First-principles data

Compound & Space group & Method & Density [g/cm³] & Energy above competing phases [meV/atom] & Cohesive energy [eV/atom] & States at Fermi level [per eV per atom] \\
\hline
S$_{2}$TeY$_{4}$ & R-3m & r²SCAN+rVV10 & 5.14 & 58 & 5.46 & 0.46 \\
Sc3SnB & Pm-3m & r²SCAN+rVV10 & 4.41 & -3 & 5.18 & 0.24 \\